Q: What does r²SCAN give for CaMgGa (Pnma, #62)?
A: The plasma frequency is 3.45 eV, the rms Fermi velocity is 4.15 ×10⁵ m/s, the resistivity times mean free path is 18.4 ×10⁻¹⁶ Ω m², the lowest plasma frequency is 3.07 eV, the highest plasma frequency is 4.02 eV and the resistivity times mean free path along best axis is 13.9 ×10⁻¹⁶ Ω m².

Q: What does r²SCAN with spin–orbit coupling give for ilmenite CdSnO3 (R-3)?
A: The valence spin splitting is 0.00 meV, the valence spin splitting coefficient α is 0.00 eV Å, the conduction spin splitting is 0.00 meV and the conduction spin splitting coefficient α is 0.00 eV Å.

Q: What does r²SCAN give for 119Sn Mössbauer spectroscopy of BaAu11Sn (C2/m, #12)?
A: The isomer shift against CaSnO3 or SnO2 (Sn) is 1.77 mm/s, the quadrupole splitting (Sn) is 1.14 mm/s, the field gradient Vzz (Sn) is -12.9 ×10²¹ V/m² and the field gradient's asymmetry (Sn) is 0.67.

Task: estimate the r²SCAN result for Tb3Co2Ge3 (Cmcm, #63).
Answer: mean Bader basin volume (Tb) 17.6 Å³, mean Bader basin volume (Co) 16.3 Å³ and mean Bader basin volume (Ge) 22.7 Å³